Calculations on trivalent Si center back-bonded to two Si atoms and one O atom near the Si(001)/HfO2 interface (0.4 Å into the Si from interface 1, the upper (001) face of Si against HfO2, total charge 0, reaction: Si• + H2S → Si-SH + H) with RPBE + transition-state theory with a kT/h prefactor (remark: one path at one site in one model; the bonds that change differ from those named; the released atom ends up bonded, not free; not checked against measurements) yield a common logarithm of the zero-point-corrected back-reaction rate in s⁻¹ at 125 °C of 10.8 and a common logarithm of the zero-point-corrected back-reaction rate in s⁻¹ at 400 °C of 11.9.

With HSE06 + transition-state theory with a kT/h prefactor, we obtain for a threefold-coordinated Ga atom with one dangling bond and three N neighbours, near the interface between SiO2 and GaN(1-100) (0.7 Å into the GaN from interface 2, total charge +1, reaction: Ga-H + H on an anion → bare Ga + H2) (remark: one path at one site in one model; not checked against measurements) a common logarithm of the zero-point-corrected back-reaction rate in s⁻¹ at 125 °C of 9.6 and a common logarithm of the zero-point-corrected back-reaction rate in s⁻¹ at 400 °C of 11.2.

With RPBE + transition-state theory with a kT/h prefactor, we obtain for trivalent Si center back-bonded to two Si atoms and one O atom near the Si(001)/HfSiO4 interface (0.7 Å into the Si from interface 1, the upper (001) face of Si against HfSiO4, total charge 0, reaction: Si• + H2O → Si-OH + H) (remark: one path at one site in one model; the released atom ends up bonded, not free; more than one step, with one saddle converged; not checked against measurements) a common logarithm of the zero-point-corrected back-reaction rate in s⁻¹ at 125 °C of 4.1 and a common logarithm of the zero-point-corrected back-reaction rate in s⁻¹ at 400 °C of 8.0.

With r2SCAN + transition-state theory with a kT/h prefactor, we obtain for Si dangling bond back-bonded to two N and one O near the Si4O5N2/Si(001) interface (1.9 Å into the amorphous Si4O5N2 from interface 1, total charge 0, reaction: Si-H + H2S → Si-SH + H2) (remark: one path at one site in one model; an end point may not be fully relaxed; the products have a lower arrangement; not checked against measurements) a common logarithm of the zero-point-corrected back-reaction rate in s⁻¹ at 125 °C of -12.6 and a common logarithm of the zero-point-corrected back-reaction rate in s⁻¹ at 400 °C of -2.0.